{"formula": "GaB3N2Sb2", "sg": "Pmm2, #25", "xc": "HSEsol", "calculated E_gap [eV]": 0.00}
{"formula": "ordered Cd0.4Hg0.4Zn0.2Te", "sg": "R3m, #160", "xc": "r²SCAN", "heat of formation [eV per atom]": -0.40}
{"formula": "GaAlO3", "sg": "Cm, #8", "xc": "vdW-DF-C09", "electron band mass [mₑ]": 0.30}
{"formula": "hcp nickel", "xc": "GGA-PBEsol", "calculated density [g/cm^3]": 9.367, "⟨d_NN⟩ [Å]": 2.446, "a [Å]": 2.446, "unit-cell parameter c [Å]": 4.016, "average distance from the Ni site to its 12 nearest neighbors [Å]": 2.451, "measured": "a = 2.5, c = 4.09 Å (α, hcp); Ni (Fm-3m): density 8.9 g/cm³ (fibre)"}
{"formula": "HgZnCl4", "case": "sheet", "xc": "HSE06", "ionization energy [eV]": 8.40}
{"formula": "LiSn3O4", "sg": "Cmmm, #65", "case": "P = 20 GPa", "xc": "r²SCAN", "electronic density of states near the Fermi level (within about 0.2 eV) [states/eV per atom]": 0.243}
{"formula": "Co2InSb", "sg": "Fm-3m, #225", "case": "P = 4 GPa", "xc": "GGA-PBE", "net magnetization [μB/atom]": 0.34}
{"formula": "cubic CsO4Cl", "sg": "F-43m", "case": "+2.4% biaxial strain in the (001) plane", "xc": "GGA-PBE", "calculated density [g/cm^3]": 2.820, "⟨d_NN⟩ [Å]": 1.784, "shortest Cs–X distance (X in the first shell) [Å]": 3.368, "longest center-to-vertex distance in the Cs coordination polyhedron [Å]": 3.503, "out-of-plane strain normal to (001) [%]": -1.171, "measured": "unstrained CsO4Cl (orthorhombic, Pnma): density 3.327 g/cm³ (277 K)"}
{"formula": "1T-stannic selenide", "sg": "P-3m1, #164", "xc": "PBE+D3(BJ)", "a [Å]": 3.835, "unit-cell parameter c [Å]": 5.995, "calculated density [g/cm^3]": 6.016, "⟨d_NN⟩ [Å]": 2.727, "shortest Sn–X distance (X in the first shell) [Å]": 2.727, "longest center-to-vertex distance in the Sn coordination polyhedron [Å]": 2.727, "measured": "a = 3.81, c = 6.14 Å (single crystal), density 6.01 g/cm³ (trigonal)"}
{"formula": "Sc2VN3", "sg": "P-3m1, #164", "case": "+1.2% [11-20] uniaxial strain", "xc": "LDA", "average lateral strain [%]": -0.254}
{"formula": "YOs4P12", "sg": "Im-3", "xc": "MACE-MPA-0 (machine-learned potential)", "frequency of the lowest Γ-point optical mode (negative values denote imaginary frequencies) [cm^-1]": 32.23}
{"formula": "TaNbW2Mo2", "sg": "Amm2", "case": "+0.8% biaxial strain in the (100) plane", "xc": "GGA-PBEsol", "a [Å]": 3.157, "unit-cell parameter b [Å]": 4.557, "unit-cell parameter c [Å]": 13.57, "calculated density [g/cm^3]": 14.18, "⟨d_NN⟩ [Å]": 2.722, "shortest Mo–X distance (X in the first shell) [Å]": 2.697}
{"formula": "ordered In0.5Ga0.5AlO3", "sg": "R3, #146", "case": "biaxial ε_∥ = -2.4%, (0001) plane", "xc": "PBE+D3(BJ)", "remark": "doubtful", "direction-averaged hole mass m_h (harmonic mean) [mₑ]": 2.744}
{"formula": "scandium orthotantalate", "sg": "C2/c, #15", "xc": "GGA-PBE", "ΔE (vs. P-4m2 phase) [meV/atom]": -90.79}
{"formula": "ZrCrCSi", "sg": "R3m, #160", "xc": "PET-OMat-S (machine-learned potential)", "frequency of the lowest Γ-point optical mode (negative values denote imaginary frequencies) [cm^-1]": 153.1}
{"formula": "CdCl2-type nickelous chloride", "sg": "R-3m, #166", "case": "(0001)-plane biaxial strain: -4.5%, cell clamped out of plane", "xc": "LDA", "largest single-site spin moment (m_max) [μ_B]": 1.350, "E(ε) − E(0) [meV/atom]": 38.39, "average in-plane stress (σ_xx + σ_yy)/2 (tensile > 0) [GPa]": -8.461, "measured": "unstrained NiCl2 (CdCl2 type, R-3m): ordered moment 2.11 μB (for Ni)"}
{"formula": "Sn2ZnO3", "sg": "Cmm2, #35", "case": "P = 9 GPa", "xc": "r2SCAN+D3(BJ)", "volume [Å^3/atom]": 14.2}
{"formula": "ordered Hf0.5Ti0.5SeTe", "case": "2D slab", "xc": "LDA", "remark": "doubtful", "WF [eV]": 5.18}
{"formula": "RuPtCu2Al8", "sg": "C222, #21", "case": "biaxial ε_∥ = -2.25%, (001) plane", "xc": "r²SCAN", "a [Å]": 4.892, "unit-cell parameter b [Å]": 8.302, "unit-cell parameter c [Å]": 8.702, "calculated density [g/cm^3]": 6.006, "⟨d_NN⟩ [Å]": 2.512, "shortest Al–X distance (X in the first shell) [Å]": 2.532}
{"formula": "trinickel aluminide", "sg": "P63/mmc, #194", "xc": "GGA-PBEsol", "net magnetization [μB/atom]": 0.12, "measured": "Ni3Al (Pm-3m): saturation moment per atom 0.0563 μB (magnetization measurement)"}
{"formula": "Fe5Co3B4", "sg": "Cm", "xc": "LDA", "remark": "doubtful", "electronic density of states near the Fermi level (within about 0.4 eV) [states/eV per atom]": 1.000}
{"formula": "Si", "sg": "Ia-3", "case": "-1% biaxial strain in the (001) plane", "xc": "GGA-PBE", "E(ε) − E(0) [meV/atom]": 2.113, "average in-plane stress (σ_xx + σ_yy)/2 (tensile > 0) [GPa]": -1.755}
{"formula": "monoclinic dirubidium molybdate", "case": "+2.25% [100] uniaxial strain", "xc": "PBEsol0", "calculated min. direct gap [eV]": 6.767}
{"formula": "InBPAs", "sg": "R3m, #160", "xc": "GGA-PBEsol", "calculated E_gap [eV]": 0.00}
{"formula": "MgZn5O6", "sg": "P3m1, #156", "case": "biaxial ε_∥ = +1.6%, (10-10) plane", "xc": "HSE06@PBE", "calculated E_gap [eV]": 2.58}
{"formula": "AlB7N6P2", "sg": "Cm, #8", "case": "P = 3 GPa", "xc": "PBE+D3(BJ)", "a [Å]": 24.85, "unit-cell parameter b [Å]": 2.714, "unit-cell parameter c [Å]": 4.780, "calculated density [g/cm^3]": 2.577, "⟨d_NN⟩ [Å]": 1.529, "shortest Al–X distance (X in the first shell) [Å]": 1.703}
{"formula": "ordered CuAl0.5Ga0.5S2", "sg": "I-4, #82", "xc": "PBE0", "calculated E_gap [eV]": 3.10}
{"formula": "Zr3GeO8", "sg": "Immm", "xc": "HSE06@PBE", "calculated E_gap [eV]": 3.84}
{"formula": "Zn3S2Se", "sg": "P3m1, #156", "xc": "GGA-PBEsol", "calculated min. direct gap [eV]": 1.306}
{"formula": "PtCu2", "sg": "I4/mmm", "xc": "GGA-PBE", "electronic density of states near the Fermi level (within about 0.2 eV) [states/eV per atom]": 0.382, "Fermi-surface average of v_F [10⁵ m/s]": 7.738, "directionally averaged bare plasma frequency [eV]": 6.902, "ab-plane unscreened plasma frequency [eV]": 7.149, "Drude plasma energy ħω_p along the c axis [eV]": 6.380, "directionally averaged resistivity–mean free path product [10⁻¹⁶ Ω m²]": 8.375}
{"formula": "LaY", "sg": "P-6m2, #187", "case": "biaxial ε_∥ = +2.4%, (0001) plane", "xc": "GGA-PBEsol", "electronic density of states near the Fermi level (within about 0.2 eV) [states/eV per atom]": 1.893, "Fermi-surface average of v_F [10⁵ m/s]": 2.744, "average in-plane stress (σ_xx + σ_yy)/2 (tensile > 0) [GPa]": 1.433}
{"formula": "ordered Mg0.25Hg0.5Zn0.25Te", "sg": "Pmm2, #25", "xc": "GGA-PBEsol", "heat of formation [eV per atom]": -0.36}